Simulation summary

gas-phase oxidative addition Ru(C2H5)Cp(CO) + SiH4 → RuH(C2H5)(SiH3)Cp(CO)
functional: transition-state theory with Eckart tunneling on r²SCAN-D4//ωB97X-D3(BJ)
remark: the same calculation in ωB97M-V missed its lab check on rates; part of the path wasn't followed, so the barrier may be higher; may be far slower at low pressure
log10 of the rate constant in cm³ molecule⁻¹ s⁻¹ (100 °C, high-pressure limit): -19.1
log10 of the rate constant in cm³ molecule⁻¹ s⁻¹ (200 °C, high-pressure limit): -17.6
log10 of the rate constant in cm³ molecule⁻¹ s⁻¹ (300 °C, high-pressure limit): -16.6
log10 of the rate constant in cm³ molecule⁻¹ s⁻¹ (400 °C, high-pressure limit): -15.9